Calculated properties

cubic beryllium carbide (Be2C) [Fm-3m] was studied in GW (G₀W₀@PBEsol), where its calculated VBM–CBM gap equals 1.95 eV.